DFT (PBE) predicts that Hf2GeSi3N8 in Pm has a crystal density of 5.799 g/cm3, a mean nearest-neighbor separation of 1.807 angstrom, a cell length a of 7.914 angstrom, a unit-cell parameter b of 3.108 angstrom, a c of 8.037 angstrom and a conventional unit cell angle β of 114.9 deg.